Simulation summary

Q: What does GGA-PBEsol give for Ti6PdPt (Pm-3) (remark: without LO-TO splitting)?
A: The maximum zone-center phonon frequency (no LO-TO splitting) is 303 cm^-1.

Task: estimate the BEEF-vdW result for SiP4Se7 (P-3m1, #164) (remark: without LO-TO splitting).
Answer: maximum zone-center phonon frequency (no LO-TO splitting) 342 cm^-1